{"compound": "amorphous hydrogenated silicon carbonitride (a-SiCN:H) containing 21 at.% hydrogen (Si46N32C26H28 model)", "system": "reaction Si-N + HF → Si-F + H-N of one molecule with one Si-N bond, one representative bond, length 1.73 Å, reacting Si center with 2 N and 2 C neighbors, departing N with 3 Si at 121° and 122° relative to the bond", "method": "PBE0-D3(BJ) on r2SCAN+rVV10 geometries", "remark": "the glass is a bond-switching model; this glass's gap and easiest reactions may be those of defects", "calculated gap of the cell at Γ (before the molecule comes) [eV]": 4.64, "calculated gap of the cell at Γ (with the molecule beside it, before it reacts) [eV]": 4.58}
{"compound": "α-quartz silicon dioxide", "system": "O-site vacancy (V_O), net magnetization 0 μB (q = 0), 1 μB (q = -1)", "method": "HISS", "remark": "the same atoms are lower as another defect; such values missed their lab check", "relaxation energy (charge 0, from the geometry of charge -1) [eV]": 2.00, "Huang Rhys factor (charge 0, from the geometry of charge -1)": 64, "effective phonon energy (charge 0, along the 0/-1 configuration coordinate) [meV]": 27, "effective phonon energy (charge -1, along the 0/-1 configuration coordinate) [meV]": 29, "emission width at 0 K (hole capture at charge -1) [eV]": 0.67}